{"compound": "CsHgFCl2", "space_group": "P21/m, monoclinic", "system": "(010) slab, slab thickness = 9.0 Å", "method": "MS-B86bl", "remark": "doubtful: the cells may differ in a second way, such as a distortion that only some of them made, so their differences needn't come from the stated change", "ionization potential [eV]": 5.93}
{"compound": "scandium ruthenium nickel silicide (ScRuNiSi2)", "space_group": "I-4m2, tetragonal", "system": "(100) slab, slab thickness = 7.7 Å", "method": "HSE12s", "calculated band gap [eV]": 0.00}